Computed values

Q: What does RPBE + harmonic transition-state theory on rescaled r2SCAN geometries and vibrations give for Cl interstitial migration in hexagonal Hf (space group P63/mmc, no. 194) (direction of minimum diffusion coefficient: [001]) (remark: not checked against measurements)?
A: The log10 diffusivity (m²/s, T = 100 °C) is -33.1, the log10 diffusivity (m²/s, T = 400 °C) is -21.0, the log10 diffusivity (m²/s, T = 800 °C) is -15.4, the activation energy for diffusion from the Arrhenius slope at 400 °C is 2.01 eV and the log10 of the diffusion pre-exponential factor D_0 (m²/s) at 400 °C is -6.0.

Task: estimate the PBEsol + harmonic transition-state theory on rescaled r2SCAN geometries and vibrations result for He migration by the interstitial mechanism in TiSi (space group Pnma) (in the slowest direction, along [001]) (remark: not checked against measurements).
Answer: log10 diffusivity (m²/s, T = 100 °C) -20.3, log10 diffusivity (m²/s, T = 400 °C) -14.1, log10 diffusivity (m²/s, T = 800 °C) -11.3, activation energy for diffusion from the Arrhenius slope at 400 °C 1.01 eV and log10 of the diffusion pre-exponential factor D_0 (m²/s) at 400 °C -6.6

Q: What does r2SCAN+rVV10 + harmonic transition-state theory on rescaled r2SCAN geometries and vibrations give for S migration by the interstitial mechanism in IrSi (space group Pnma) (on the way S takes a site of Si and pushes that atom out, in the fastest direction, along [001]) (remark: not checked against measurements; one saddle of the network is mostly a move of host atoms, with an assumed prefactor; most of the impurity would be trapped at vacancies, so a measured diffusivity would be lower)?
A: The log10 diffusivity (m²/s, T = 100 °C) is -30.7, the log10 diffusivity (m²/s, T = 400 °C) is -19.6, the log10 diffusivity (m²/s, T = 800 °C) is -14.5, the activation energy for diffusion from the Arrhenius slope at 400 °C is 1.83 eV and the log10 of the diffusion pre-exponential factor D_0 (m²/s) at 400 °C is -5.9.

Task: estimate the r2SCAN+rVV10 + harmonic transition-state theory on rescaled r2SCAN geometries and vibrations result for He migration by the interstitial mechanism in W (space group Pm-3n) (remark: not checked against measurements; rough, as the barrier is comparable to kT; most of the impurity would be trapped at vacancies, so a measured diffusivity would be lower).
Answer: log10 diffusivity (m²/s, T = 100 °C) -8.4, log10 diffusivity (m²/s, T = 400 °C) -7.8, log10 diffusivity (m²/s, T = 800 °C) -7.6, activation energy for diffusion from the Arrhenius slope at 400 °C 0.09 eV and log10 of the diffusion pre-exponential factor D_0 (m²/s) at 400 °C -7.1

Q: What does RPBE + harmonic transition-state theory on rescaled r2SCAN geometries and vibrations give for an excess fluorine atom in a-Ru50Ta50 (averaged over structural models, excluding tunneling) (remark: not checked against measurements; a saddle's energy may be too low, if the glass itself settled; for H in metallic glasses such barriers are mostly above the measured ones; a learned potential made the glass; may be off by several orders of magnitude)?
A: The base-10 logarithm of the diffusivity in m²/s at 25 °C is -34.6, the base-10 logarithm of the diffusivity in m²/s at 100 °C is -29.0 and the base-10 logarithm of the diffusivity in m²/s at 400 °C is -19.1.

Q: What does RPBE + harmonic transition-state theory on rescaled r2SCAN geometries and vibrations give for an excess carbon atom in a-Ti42Si8N50 (averaged over structural models, excluding tunneling) (remark: not checked against measurements; the glass itself settled at a saddle, which makes this unsure; a most stable site has a host atom moved to another place, and a lower one may have been missed; for H in metallic glasses such barriers are mostly above the measured ones; a learned potential made the glass; may be off by several orders of magnitude)?
A: The base-10 logarithm of the diffusivity in m²/s at 25 °C is -62.8, the base-10 logarithm of the diffusivity in m²/s at 100 °C is -51.5 and the base-10 logarithm of the diffusivity in m²/s at 400 °C is -31.4.

Q: What does RPBE + harmonic transition-state theory on rescaled r2SCAN geometries and vibrations give for F interstitial migration in tetragonal Nb4N3 (space group I4/mmm, no. 139) (resting configuration: F on an N site, N pushed out, direction of fastest diffusion, weak anisotropy) (remark: not checked against measurements; the lowest interstitial has a host atom off its site, which may take a high barrier to reach; most of the impurity would be trapped at vacancies, so a measured diffusivity would be lower)?
A: The log10 diffusivity (m²/s, T = 100 °C) is -46.5, the log10 diffusivity (m²/s, T = 400 °C) is -28.8, the log10 diffusivity (m²/s, T = 800 °C) is -20.5, the activation energy for diffusion from the Arrhenius slope at 400 °C is 2.95 eV and the log10 of the diffusion pre-exponential factor D_0 (m²/s) at 400 °C is -6.7.

Task: estimate the r2SCAN+rVV10 + harmonic transition-state theory on rescaled r2SCAN geometries and vibrations result for B migration by the interstitial mechanism in NbAl3 (space group I4/mmm) (in the slowest direction, nearly isotropic) (remark: not checked against measurements).
Answer: log10 diffusivity (m²/s, T = 100 °C) -37.5, log10 diffusivity (m²/s, T = 400 °C) -23.0, log10 diffusivity (m²/s, T = 800 °C) -16.5, activation energy for diffusion from the Arrhenius slope at 400 °C 2.41 eV and log10 of the diffusion pre-exponential factor D_0 (m²/s) at 400 °C -4.9

Task: estimate the RPBE + harmonic transition-state theory on rescaled r2SCAN geometries and vibrations result for F interstitial migration in cubic V (space group Im-3m, no. 229) (remark: not checked against measurements; run without spin, though r2SCAN would give the crystal moments).
Answer: log10 diffusivity (m²/s, T = 100 °C) -14.4, log10 diffusivity (m²/s, T = 400 °C) -11.1, log10 diffusivity (m²/s, T = 800 °C) -9.7, activation energy for diffusion from the Arrhenius slope at 400 °C 0.54 eV and log10 of the diffusion pre-exponential factor D_0 (m²/s) at 400 °C -7.1

Task: estimate the PBEsol + harmonic transition-state theory on rescaled r2SCAN geometries and vibrations result for C migration by the interstitial mechanism in TaSi2 (space group P6222) (in the fastest direction, along [001]) (remark: not checked against measurements; most of the impurity would be trapped at vacancies, so a measured diffusivity would be lower).
Answer: log10 diffusivity (m²/s, T = 100 °C) -13.6, log10 diffusivity (m²/s, T = 400 °C) -10.4, log10 diffusivity (m²/s, T = 800 °C) -8.8, activation energy for diffusion from the Arrhenius slope at 400 °C 0.55 eV and log10 of the diffusion pre-exponential factor D_0 (m²/s) at 400 °C -6.2

Q: What does r2SCAN+rVV10 + harmonic transition-state theory on rescaled r2SCAN geometries and vibrations give for Ar interstitial migration in hexagonal Ru (space group P63/mmc, no. 194) (along the fastest diffusion direction, in the (001) plane) (remark: not checked against measurements; the small cell strains the interstitial, raising its energy; the small cell strains the saddle, raising its energy; most of the impurity would be trapped at vacancies, so a measured diffusivity would be lower)?
A: The log10 diffusivity (m²/s, T = 100 °C) is -18.9, the log10 diffusivity (m²/s, T = 400 °C) is -13.3, the log10 diffusivity (m²/s, T = 800 °C) is -10.8, the activation energy for diffusion from the Arrhenius slope at 400 °C is 0.92 eV and the log10 of the diffusion pre-exponential factor D_0 (m²/s) at 400 °C is -6.4.

Task: estimate the PBEsol + harmonic transition-state theory on rescaled r2SCAN geometries and vibrations result for Br migration by the interstitial mechanism in Mo3Si (space group Pm-3n) (remark: not checked against measurements; the small cell strains the interstitial, raising its energy; the small cell strains the saddle, raising its energy; most of the impurity would be trapped at vacancies, so a measured diffusivity would be lower).
Answer: log10 diffusivity (m²/s, T = 100 °C) -8.3, log10 diffusivity (m²/s, T = 400 °C) -7.7, log10 diffusivity (m²/s, T = 800 °C) -7.4, activation energy for diffusion from the Arrhenius slope at 400 °C 0.09 eV and log10 of the diffusion pre-exponential factor D_0 (m²/s) at 400 °C -7.0

Task: estimate the RPBE + harmonic transition-state theory on rescaled r2SCAN geometries and vibrations result for Br migration by the interstitial mechanism in CoAl (space group Pm-3m) (remark: not checked against measurements; run without spin, though r2SCAN would give the crystal moments; the small cell strains the interstitial, raising its energy; the small cell strains the saddle, raising its energy; most of the impurity would be trapped at vacancies, so a measured diffusivity would be lower).
Answer: log10 diffusivity (m²/s, T = 100 °C) -12.9, log10 diffusivity (m²/s, T = 400 °C) -10.3, log10 diffusivity (m²/s, T = 800 °C) -9.1, activation energy for diffusion from the Arrhenius slope at 400 °C 0.43 eV and log10 of the diffusion pre-exponential factor D_0 (m²/s) at 400 °C -7.1

Task: estimate the r2SCAN + harmonic transition-state theory result for S interstitial migration in trigonal Ni2Al3 (space group P-3m1, no. 164) (stable site: S in place of Ni, Ni pushed out, slowest path, the [001] direction) (remark: not checked against measurements; the lowest interstitial has a host atom off its site, which may take a high barrier to reach; in the undisturbed crystal it would dissolve less, bind to vacancies more strongly and perhaps move faster; one saddle of the network is mostly a move of host atoms, with an assumed prefactor; reaching this path from the most stable site may cost more).
Answer: log10 diffusivity (m²/s, T = 100 °C) -45.1, log10 diffusivity (m²/s, T = 400 °C) -27.7, log10 diffusivity (m²/s, T = 800 °C) -19.6, activation energy for diffusion from the Arrhenius slope at 400 °C 2.89 eV and log10 of the diffusion pre-exponential factor D_0 (m²/s) at 400 °C -6.1

Q: What does PBEsol + harmonic transition-state theory on rescaled r2SCAN geometries and vibrations give for C interstitial migration in hexagonal Pd2Si (space group P-62m, no. 189) (slowest diffusion direction, parallel to the (001) plane) (remark: not checked against measurements; one saddle of the network is mostly a move of host atoms, with an assumed prefactor; one hop wasn't confirmed by a DFT saddle, so a barrier may be higher)?
A: The log10 diffusivity (m²/s, T = 100 °C) is -25.4, the log10 diffusivity (m²/s, T = 400 °C) is -17.1, the log10 diffusivity (m²/s, T = 800 °C) is -13.2, the activation energy for diffusion from the Arrhenius slope at 400 °C is 1.38 eV and the log10 of the diffusion pre-exponential factor D_0 (m²/s) at 400 °C is -6.8.

Task: estimate the RPBE + harmonic transition-state theory on rescaled r2SCAN geometries and vibrations result for He interstitial migration in tetragonal RuO2 (space group P42/mnm, no. 136) (parallel to [001], where diffusion is fastest) (remark: not checked against measurements; run without spin, though r2SCAN would give the crystal moments; rough, as the barrier is comparable to kT).
Answer: log10 diffusivity (m²/s, T = 100 °C) -7.5, log10 diffusivity (m²/s, T = 400 °C) -7.2, log10 diffusivity (m²/s, T = 800 °C) -7.1, activation energy for diffusion from the Arrhenius slope at 400 °C 0.05 eV and log10 of the diffusion pre-exponential factor D_0 (m²/s) at 400 °C -6.8

Task: estimate the r2SCAN+rVV10 + harmonic transition-state theory on rescaled r2SCAN geometries and vibrations result for Cl interstitial migration in tetragonal TiAl (space group P4/mmm, no. 123) (parallel to [001], where diffusion is fastest) (remark: not checked against measurements; run without spin, though r2SCAN would give the crystal moments; most of the impurity would be trapped at vacancies, so a measured diffusivity would be lower).
Answer: log10 diffusivity (m²/s, T = 100 °C) -28.8, log10 diffusivity (m²/s, T = 400 °C) -18.4, log10 diffusivity (m²/s, T = 800 °C) -13.7, activation energy for diffusion from the Arrhenius slope at 400 °C 1.71 eV and log10 of the diffusion pre-exponential factor D_0 (m²/s) at 400 °C -5.6

Q: What does r2SCAN + harmonic transition-state theory give for Cl interstitial migration in hexagonal HfB2 (space group P6/mmm, no. 191) (slowest diffusion direction, parallel to the (001) plane) (remark: not checked against measurements; most of the impurity would be trapped at vacancies, so a measured diffusivity would be lower)?
A: The log10 diffusivity (m²/s, T = 100 °C) is -21.7, the log10 diffusivity (m²/s, T = 400 °C) is -15.1, the log10 diffusivity (m²/s, T = 800 °C) is -12.1, the activation energy for diffusion from the Arrhenius slope at 400 °C is 1.09 eV and the log10 of the diffusion pre-exponential factor D_0 (m²/s) at 400 °C is -7.0.

Q: What does r2SCAN + harmonic transition-state theory give for an extra O atom in amorphous Ta50Si20N30 (mean over cells, no tunneling) (remark: not checked against measurements; a most stable site has a host atom moved to another place, and a lower one may have been missed; the glass itself settled at a site, which makes this unsure; a site's energy may be too low, if the glass itself settled; for H in metallic glasses such barriers are mostly above the measured ones; a learned potential made the glass; may be off by several orders of magnitude)?
A: The base-10 logarithm of the diffusivity in m²/s at 25 °C is -49.4, the base-10 logarithm of the diffusivity in m²/s at 100 °C is -40.8 and the base-10 logarithm of the diffusivity in m²/s at 400 °C is -25.6.

Q: What does PBEsol + harmonic transition-state theory on rescaled r2SCAN geometries and vibrations give for an excess oxygen atom in a-Ru50Zr50 (averaged over structural models, excluding tunneling) (remark: not checked against measurements; a most stable site has a host atom moved to another place, and a lower one may have been missed; for H in metallic glasses such barriers are mostly above the measured ones; a learned potential made the glass; may be off by several orders of magnitude)?
A: The base-10 logarithm of the diffusivity in m²/s at 25 °C is -41.6, the base-10 logarithm of the diffusivity in m²/s at 100 °C is -34.6 and the base-10 logarithm of the diffusivity in m²/s at 400 °C is -22.2.

Q: What does PBEsol + harmonic transition-state theory on rescaled r2SCAN geometries and vibrations give for C interstitial migration in tetragonal IrO2 (space group P42/mnm, no. 136) (in its stable configuration C displaces O and occupies its site, along [001], where diffusion is fastest) (remark: not checked against measurements; most of the impurity would be trapped at vacancies, so a measured diffusivity would be lower)?
A: The log10 diffusivity (m²/s, T = 100 °C) is -34.1, the log10 diffusivity (m²/s, T = 400 °C) is -21.9, the log10 diffusivity (m²/s, T = 800 °C) is -16.3, the activation energy for diffusion from the Arrhenius slope at 400 °C is 2.02 eV and the log10 of the diffusion pre-exponential factor D_0 (m²/s) at 400 °C is -6.8.

Q: What does r2SCAN+rVV10 + harmonic transition-state theory on rescaled r2SCAN geometries and vibrations give for Cl interstitial migration in orthorhombic TiSi2 (space group Cmcm, no. 63) (path through substitutional Cl formed by Si kick-out, along the minimum-D direction [010]) (remark: not checked against measurements; one hop wasn't confirmed by a DFT saddle, so a barrier may be higher; most of the impurity would be trapped at vacancies, so a measured diffusivity would be lower; reaching this path from the most stable site may cost more)?
A: The log10 diffusivity (m²/s, T = 100 °C) is -25.4, the log10 diffusivity (m²/s, T = 400 °C) is -16.5, the log10 diffusivity (m²/s, T = 800 °C) is -12.5, the activation energy for diffusion from the Arrhenius slope at 400 °C is 1.46 eV and the log10 of the diffusion pre-exponential factor D_0 (m²/s) at 400 °C is -5.6.

Task: estimate the RPBE + harmonic transition-state theory on rescaled r2SCAN geometries and vibrations result for N interstitial migration in hexagonal Ti (space group P63/mmc, no. 194) (direction of minimum diffusion coefficient: [001]) (remark: the same calculation in r2SCAN missed its lab check on diffusivities).
Answer: log10 diffusivity (m²/s, T = 100 °C) -36.6, log10 diffusivity (m²/s, T = 400 °C) -22.9, log10 diffusivity (m²/s, T = 800 °C) -16.6, activation energy for diffusion from the Arrhenius slope at 400 °C 2.28 eV and log10 of the diffusion pre-exponential factor D_0 (m²/s) at 400 °C -5.9

Q: What does RPBE + harmonic transition-state theory on rescaled r2SCAN geometries and vibrations give for N interstitial migration in hexagonal Re (space group P63/mmc, no. 194) (parallel to [001], where diffusion is fastest) (remark: the same calculation in r2SCAN missed its lab check on diffusivities)?
A: The log10 diffusivity (m²/s, T = 100 °C) is -30.3, the log10 diffusivity (m²/s, T = 400 °C) is -19.1, the log10 diffusivity (m²/s, T = 800 °C) is -13.9, the activation energy for diffusion from the Arrhenius slope at 400 °C is 1.87 eV and the log10 of the diffusion pre-exponential factor D_0 (m²/s) at 400 °C is -5.2.